{"formula": "BeCd2Se2Te", "sg": "P3m1", "xc": "MACE-MPA-0 (machine-learned potential)", "lowest optical phonon at the zone centre (negative if imaginary) [cm⁻¹]": 31.92}